Calculated properties

Nb$_3$W$_5$ (Im$\bar{3}$m) | DFT (PBEsol) | compression modulus 268 GPa
BaMg$_2$S$_3$SeSr (Pmm2) | r2SCAN meta-GGA | orientationally averaged effective hole mass (harmonic average) 0.615 m_e | ω$_{max}$(Γ) of the simulation cell 349.3 cm-1 | ΔE$_{mix}$ vs. Pmm2 Ba$_2$Mg$_2$SeS$_3$ and Pmm2 Sr$_2$Mg$_2$SeS$_3$ 11.22 meV atom⁻¹